Simulation summary

formula  symmetry  system  functional  remark  result
CaPd4Ge2  P42/mnm  (001) surface, 7.7-Å-thick slab  r²SCAN  -  mean distance to the nearest neighbour 2.552 Å; distance between the film's outermost nuclei 5.833 Å; shortest distance between two atoms 2.440 Å
Ti2MoAu  P4/mmm  -  r2SCAN+rVV10  -  density of states within about 0.4 eV of the Fermi level 0.800 states/eV per atom
MgCoCuO3  Pmn21  -  PET-OMat-S (machine-learned potential)  doubtful: the cell and its end members may not have kept one structure  energy of mixing from MgCu2O3 and MgCo2O3 in the Pmmn structure 42.10 meV/atom
Au3In4Sn2  I-4m2  (100) surface, 7.0-Å-thick slab  r²SCAN  doubtful  density of states within about 0.2 eV of the Fermi level 0.486 states/eV per atom
cubic TiS2  -  Ta_Ti defect, 1 of 16 replaced  PBEsol  -  substitution energy 0.53 eV
InAlSb2  P3m1  -  r²SCAN  -  lattice constant a 4.485 Å; lattice constant c 7.406 Å; density 4.959 g/cm³; mean distance to the nearest neighbour 2.719 Å; mean distance from Al to its 4 nearest neighbours 2.711 Å
HgZnS2  P-4m2  In_Hg defect, 1 of 8 replaced  r2SCAN+rVV10  -  calculated widest gap near the Fermi level 0.896 eV; calculated gap between filled and empty levels 0.000 eV
Hf2TiO6  P42/mnm  -  MACE-MPA-0 (machine-learned potential)  -  volume 12.0 Å³ per atom